Simulation summary

| crystal | space group | case | method | remark | result |
|---|---|---|---|---|---|
| amorphous indium gallium zinc oxide with an atomic ratio of In:Ga:Zn = 5:1:3 | - | O atom (neighbours Ga at 1.81 Å (which has 4 O), Zn at 1.92 Å (4 O), In at 2.11 Å (5 O); 2.8 Å from the defect) at an O vacancy (charge 0; the missing O was bonded to 2 In, 1 Ga and 1 Zn; nearest metals Ga at 1.8 Å, In at 2.1 Å, In at 2.1 Å, Zn at 2.5 Å and Ga at 3.5 Å), broadening = 1 eV, energy calibrated to expt. ZnO peak | r²SCAN with a full core hole | such values missed their lab check; a learned potential made the glass | X-ray absorption onset E_onset at the O K edge (0.25 Mb criterion) 531.87 eV; center of gravity of the O K-edge absorption from 528 to 548 eV 538.67 eV; O K-edge XAS peak position (1st of 3 peaks) 534.4 eV; hν at the 2nd of 3 O K-edge absorption maxima 537.4 eV; O K-edge absorption peak energy (3rd of 3 peaks) 546.7 eV |
| isolated slab with 6 metal-atom layers built from bulk P21/c ZrO2 in the (010) orientation | - | 2 O replaced by 2 F apiece on each surface per 27 Å² cell | one-shot HSE06 on r²SCAN+rVV10 orbitals and geometries | not checked against measurements | E_surf (mean of both faces, relative to the crystal and free HF and H2O at 0 K) -1.09 J m⁻²; formation energy relative to bulk monoclinic P21/c and gas-phase HF and H2O at 0 K -303.2 meV per cation; ΔE per O → 2 F exchange vs. the bare slab (HF in, H2O out, negative if favorable) -1.993 eV; ionisation energy minus that of the adsorbate-free film (taken from the bulk valence band edge, mean of both sides) 0.96 eV |
| clean NiSi(010) (Pnma setting, b the shortest axis) | - | Cr atom (in C5CrO5; bonded to 5 C, and to Si and Ni of the surface) of reacted Cr(CO)6 (split into C5CrO5 (on Ni and Si) and CO (on Ni)), coverage 0.89 × 10¹⁴ cm⁻² | r²SCAN+rVV10 | the thin slab distorts; the surface is metastable, as it has a lower form; other products may be lower | smallest bonded Cr–C distance 1.76 angstrom; longest Cr–C bond length 2.04 angstrom; interatomic distance of the Cr-Si bond (adsorbate to substrate) 2.63 angstrom; interatomic distance of the Cr-Ni bond (adsorbate to substrate) 2.79 angstrom; vertical distance above the highest heavy atom of the adsorbate-free surface 2.2 angstrom |
| Ta-for-Ti substitution in amorphous Ti42C17N41 | - | mean across local environments, one per site | RPBE on r²SCAN geometries | not checked against measurements; a learned potential made the glass; sites were chosen for an easy hop of the host's atom | binding energy to a neighboring Ti vacancy (positive = attractive) 0.09 eV; energy barrier for hopping into an adjacent Ti vacancy 1.84 eV; relative activation energy for vacancy hopping vs Ti (barrier difference less binding) 0.42 eV |
| thiophene adsorbed on bare anatase TiO2(101) | - | molecularly adsorbed at 0.86 per nm² | r²SCAN+rVV10 | not checked against measurements | adsorption energy (negative if bound) -0.68 eV |
| hydrogen-passivated silicon (110) surface outside the reaction site | - | reaction SiH2Cl2(g) → SiHCl2* + H* (dissociative adsorption; SiHCl2 goes to the Ge atom and H to the Si atom) at two bonded surface atoms (bare Si and bare Ge), surface cell area 1.25 nm² | HSE06-D3(BJ)//r²SCAN+rVV10 with a ωB97M-V cluster correction | not checked against measurements | ΔE_ads before reaction (negative if bound) -0.49 eV; product energy referenced to the separated reactants -2.27 eV |
| SiH2(NEt2)2 adsorbed on fluorinated monoclinic HfO2(-111), with 18.3 F per nm² | - | molecularly adsorbed at 0.57 per nm² | r²SCAN+rVV10 | the surface is metastable, as it has a lower form; a bond of the surface opens | net Bader charge of the adsorbate 0.28 e; vacuum energy level shift on adsorption -1.63 eV |
| bare Cu(111) slab | - | C atom (in CCl2; bonded to 2 Cl) of reacted CCl4 (split into CCl2 (on Cu) and 2 × Cl (on Cu)), coverage 1.14 × 10¹⁴ cm⁻² | r²SCAN+rVV10 | other products may be lower | bonded C–Cl distance 1.74 angstrom; vertical distance above the highest heavy atom of the adsorbate-free surface 3.5 angstrom |
| gas-phase dipolar dissociation e⁻ + Ni(CO) → CO⁺ + Ni⁻ + e⁻ | - | - | B2GP-PLYP-D3(BJ)//ωB97X-D3(BJ) | not checked against measurements; the double hybrid and the other functionals disagree | minimum energy thermochemically required for the reaction at 0 K 15.84 eV |
| clean (010) facet of α-MoO3 | - | ligand transfer O* + COF2 → O-COF* + F*, which hands F to a top Mo atom (originally bonded to 6 O), surface unit cell of 1.29 nm² | HSE06-D3(BJ)//r²SCAN+rVV10 | not checked against measurements; the slab may be too thin | adsorption energy of the reactant in the initial state, negative when bound -0.20 eV; energy of reaction, separated reactants to product 0.44 eV; reaction energy from the separated reactants to the product, at the best site found 0.37 eV |
| third transition state in the aqueous cleavage of the In-O bond of In(OH)2(H2O)-OGa(OH)2(H2O) (a cluster model of an oxide of In, Ga, Zn or Sn, such as IGZO or ITO) by oxalic acid | - | 3 further explicit waters, etchant at 1 mol/L, a path on which the metal first binds the new group; at this point: In-O breaks | B3LYP-D4/C-PCM | - | interatomic distance r(In-O) for the bond to the departing group 3.435 angstrom; modulus of the imaginary frequency ωi 76 cm^-1 |
| amorphous indium gallium zinc oxide with an atomic ratio of In:Ga:Zn = 2:1:1 | - | O atom (bonded to 2 In and 2 Zn at 1.90 to 2.25 Å), defect-free, melt-quenched sample 7 | HSE06 on r²SCAN geometries | such values missed their lab check; a learned potential made the glass; the sign means little, as η is near 1 | NQCC C_Q for ¹⁷O -1.46 MHz |
| a shorted capacitor of wurtzite Ga0.67Sc0.33N (0001) between Pt(111) electrodes | - | 8 cation planes thick, ordered alloy with zigzag chains of the rarer cation, fcc Pt strained to fit the film, abrupt single-domain model | spin-polarized r²SCAN+rVV10 on geometries relaxed without spin | the same calculation in r2SCAN+rVV10 missed its lab check; includes any change in the interface's bonding | ΔφBn on switching P from pointing toward the electrode to pointing away from it -0.27 eV |
| regular near-interface Si–Si bond in SiO2/Si(001) model 3 | - | 1.6 Å into the Si from interface 1, total charge +1, reaction: Si-H-Si → Si-Si + H on a nearby anion | HISS + transition-state theory with a kT/h prefactor | one path at one site in one model; not checked against measurements | log10(kf/s⁻¹) with zero-point energy correction at 125 °C -7.8; log10(kf/s⁻¹) with zero-point energy correction at 400 °C 0.9 |
| wurtzite GaN with Ca on 16.7% of the cation sites and Hf on 16.7% of the cation sites | - | (0001) film at 0% biaxial strain, one quasi-random Ga32Ca8Hf8N48 cell, single domain | DFT (PBEsol) | the same calculation in r2SCAN+rVV10 missed its lab check | effective piezoelectric coefficient d33,f of a clamped film along the film normal 6.61 pm/V |
| gas-phase reaction MoOF4 + SiF(OSiH3)3 → Mo(OSi(OSiH3)3)F5 | - | second reactant: a molecular model of a fluoride; surface modeled: silica | PW6B95-D3(BJ)//ωB97X-D3(BJ) | not checked against measurements | ΔH_rxn at 298 K 32.2 kJ mol⁻¹ |
| low-density amorphous structure of InGaZnO4 at 5.53 grams per cubic centimetre | - | O atom (neighbours Ga at 1.82 Å (which has 4 O), In at 2.05 Å (5 O), In at 2.25 Å (4 O); 3.21 Å from the defect) at an O vacancy holding one H (charge -1; as H on metal; the missing O was bonded to 2 In and 1 Ga; nearest metals In at 1.9 Å, Ga at 1.9 Å, In at 2.1 Å, Zn at 3.9 Å and Zn at 3.9 Å) | LAK on r²SCAN geometries | such values missed their lab check; a learned potential made the glass; metals trap two of the electrons, and in HSE06 such forms are almost never as stable as charge +1 | NQCC C_Q for ¹⁷O 3.59 MHz; quadrupole asymmetry parameter η 0.29 |
| reaction VOF2(g) + e⁻ → VOF⁻(g) + F(g) | - | - | r²SCAN-D4//ωB97X-D3(BJ) | not checked against measurements | minimum energy thermochemically required for the reaction at 0 K 4.27 eV |
| Os2Al3 | No. 139 | no deviation from stoichiometry | PBEsol + transition-state theory with r²SCAN vibrations | the same calculation in r2SCAN missed its lab check on diffusion in compounds; uses lower magnetic states in which it wasn't relaxed; a lower path may exist | activation energy for net-transport (non-tracer) diffusion of Al along the c axis at 300 °C 4.50 eV; lg D of Al parallel to c at 100 °C, mass-transport diffusivity rather than tracer diffusivity, D in cm² s⁻¹ -60.9; lg D of Al parallel to c at 300 °C, mass-transport diffusivity rather than tracer diffusivity, D in cm² s⁻¹ -39.7; lg D of Al parallel to c at 400 °C, mass-transport diffusivity rather than tracer diffusivity, D in cm² s⁻¹ -33.8 |
| gaseous CpH | - | name: cyclopentadiene | ωB97M-V//ωB97X-D3(BJ) | - | proportion of C 2p character in the vertically ionised molecular orbital 99 %; r_rms (ionized orbital, vertical ionization) 1.6 angstrom |
| amorphous Ga2O3 | - | Ga atom (neighbours O at 1.87, 2.01, 2.04 and 2.05 Å; H at 1.52 Å; nearest metal Ga at 3.10 Å; 1.52 Å from the defect) at an O vacancy holding two H (charge 0; as two H on metals; the missing O was bonded to 3 Ga; nearest metals Ga at 1.8 Å, Ga at 1.8 Å, Ga at 2.5 Å, Ga at 3.1 Å and Ga at 3.5 Å) | r²SCAN ΔSCF | not checked against measurements; a learned potential made the glass | Ga 2p core-level shift (CLS) from the mean Ga binding energy in the pristine film -0.40 eV |
| interstitial K atom in hydrogenated amorphous carbon (a-C:H) containing 36 at.% H | - | Fermi level at the middle of the band gap | DFT (r2SCAN) | not checked against measurements; the glass is a bond-switching model | thermodynamically stable charge state 1 e |
| freestanding (100)-oriented HfO2 thin film 6 cation layers thick, cut from the ferroelectric orthorhombic Pca2_1 phase | - | polar axis c, 1×2 cell, bare, doped with 2 La for Hf and 1 O vacancy per 51 Å² cell, dopants in the middle layers | one-shot HSE06 on r²SCAN+rVV10 orbitals and geometries | not checked against measurements; the doped film is only metastable | reaction energy for La doping that consumes hexagonal La2O3 and yields monoclinic HfO2 0.861 eV per La |
| thermal ALD of Ru on Ru(0001) from RuOF4, then CH3CH(CH3)OH | - | doses: 10 Pa for 2 s then 100 Pa for 10 s, with 5 s purges | a mean-field microkinetic model on rev-vdW-DF2 (worse than guessing on published processes) | this model missed its lab check; no growth of Ru, with solid RuO2 favoured; that may be false, as this functional puts deposition too far uphill; not yet steady | net number of Ru atoms deposited per unit area per cycle at 400 °C 0.00 atoms/nm² |